First-principles data

Calculations on the aqueous oxidation of the Si-Si bond of SiH(OH)-SiH2 in the ring SiH(OH)(SiH2)4 (a cluster model of amorphous silicon) by H2O2 (3 further explicit waters, etchant at 1 mol/L, multistep oxidation) with PBE0-D3(BJ)/SMD//B3LYP-D4 (remark: this method missed its lab check) yield a Gibbs energy of the reactant complex relative to the separated reactants (25 °C) of 18.6 kJ/mol, a Gibbs energy of the first transition state relative to the separated reactants (Si-O forms and 3 H transfers, 25 °C) of 69.7 kJ/mol, a Gibbs energy of the intermediate relative to the separated reactants (adduct, 25 °C) of 65.1 kJ/mol, a Gibbs energy of the second transition state relative to the separated reactants (Si-O forms, Si-Si breaks, O-O breaks and H transfer, 25 °C) of 72.4 kJ/mol and a Gibbs energy of the product complex relative to the separated reactants (25 °C) of -489.7 kJ/mol.
With ωB97M-V/C-PCM//B3LYP-D4, we obtain for In–Sb bond cleavage in InCl2(H2O)-SbH2 (a cluster model of InSb) by HBr in aqueous solution (via initial addition of the incoming ligand to the metal, 1 M etchant as a preformed complex, 3 added explicit waters) (remark: this method missed its lab check; includes the metal's uptake of water; the metal may hold too few waters) a Gibbs energy of the reactant complex relative to the separated reactants (25 °C) of 35.6 kJ/mol, a Gibbs energy of the first transition state relative to the separated reactants (In-Br forms, 25 °C) of 29.8 kJ/mol, a Gibbs energy of the first intermediate relative to the separated reactants (with the bond whole and a new group other than water on the metal, 25 °C) of -5.4 kJ/mol, a Gibbs energy of the second transition state relative to the separated reactants (H transfer, 25 °C) of 82.3 kJ/mol, a Gibbs energy of the second intermediate relative to the separated reactants (with the bond whole and a new group other than water on the metal, 25 °C) of 15.5 kJ/mol and a Gibbs energy of the third transition state relative to the separated reactants (In-Sb breaks, 25 °C) of 16.2 kJ/mol.
Calculations on the aqueous cleavage of the Si-O bond of Si(CH3)2-O in the ring Si(CH3)2O(SiH2O)2 (a cluster model of a low-k organosilicate) by water (helped by H3PO4) (1 M etchant, +3 explicit H2O, direct reaction, no adduct formed) with LC-ωPBE-D3(BJ)/SMD//B3LYP-D4 (remark: this method missed its lab check) yield a Gibbs energy of the reactant complex relative to the separated reactants (25 °C) of 20.3 kJ/mol, a Gibbs energy of the transition state relative to the separated reactants (Si-O forms, Si-O breaks and 2 H transfers, 25 °C) of 90.1 kJ/mol and a Gibbs energy of the product complex relative to the separated reactants (25 °C) of 20.8 kJ/mol.
With DLPNO-CCSD(T)/CBS//B3LYP-D4 plus ωB97M-V/SMD solvation, we obtain for the aqueous oxidation of the Si-H bond of Si(OSiH3)3-H (a cluster model of silicon's native oxide) by HO2⁻ (reactants plus 3 explicit H2O, etchant conc. 1 M, multistep oxidative route) (remark: this method missed its lab check) a Gibbs energy of the reactant complex relative to the separated reactants (25 °C) of 29.9 kJ/mol, a Gibbs energy of the first transition state relative to the separated reactants (Si-O forms, 25 °C) of 35.2 kJ/mol, a Gibbs energy of the intermediate relative to the separated reactants (adduct, 25 °C) of 4.7 kJ/mol, a Gibbs energy of the second transition state relative to the separated reactants (H-O forms, Si-H breaks, O-O breaks and H transfer, 25 °C) of 53.5 kJ/mol and a Gibbs energy of the product complex relative to the separated reactants (25 °C) of -468.9 kJ/mol.